the gas-phase dissociative ionization e⁻ + ZnH(iPr) → ZnH + iPr⁺ + 2 e⁻ was studied in B2GP-PLYP-D3(BJ)//ωB97X-D3(BJ) (remark: not checked against measurements), where its thermochemical threshold energy at 0 K equals 9.96 eV.